bare Mo(110) vs. a-SiO2 (4.1 OH/nm²), initial uptake of MoCl5 after the inhibitor pinacolborane (100 Pa; a full layer wherever it stays), precursor at 10 Pa
functional: transition-state theory on r²SCAN+rVV10 (no better than guessing on published processes)
remark: this method missed its lab check on sticking probabilities; first steps on ideal surfaces, not a film's selectivity; one patch of a glass that a learned potential made; the slab has a lower form; this approach missed its lab check on selectivity; uptake on Mo(110) is rough; uptake on SiO2 is rough
orders of magnitude by which uptake on Mo(110) is faster than on SiO2 at 250 °C: 1.0